crystal; case; method; remark; mean internuclear distance r of the bonds taking part in the stretch [angstrom]
SiO2(101) (α-cristobalite, 4.9 single silanols/nm²); band of the symmetric C-H stretch of CH3 bonded to N (6 modes per cell) at the reacting site after the step Zn-O-H* + Hf(NMe2)4 → Zn-O-Hf(NMe2)3* + HNMe2 (earlier: ZnMe2 binds at O-H and loses Me as CH4, then H2O replaces the grafted group's Me with OH, releasing CH4), supercell cross-section 1.6 nm²; PBEsol; the product may have lower forms; 1.110